First-principles data

We ran r²SCAN+rVV10 on HI precursor or reactant on an unpassivated monoclinic HfO₂(1̄11) surface (not dissociated, surface concentration 0.76E14 cm-2) (remark: at best metastable, as a reacted form is lower in r2SCAN+rVV10) and found that its shortest bond from adsorbate I to surface Hf is 3.31 Å and its largest change in I-H bond length on adsorption is 0.012 Å.